First-principles data

Calculations on O interstitial near the amorphous Al2O3/amorphous InGa3Zn2O8 interface (within amorphous InGa3Zn2O8, 0.2 Å off interface 1, attached to 1 O in charge state q = +2, to 2 Ga and 2 Zn in charge state q = -2) with DFT-HSE06 (remark: one site in one model; includes a wider rearrangement of the stack; this method missed its lab check; includes rebonding) yield a vertical trap level ET − EV(a-InGa3Zn2O8) for charge +2 → +1 of 3.19 eV, an E_relax after vertical transition (+2 → +1) of 2.03 eV and a total mass-weighted displacement, +2/+1 of 16.6 amu^½ Å.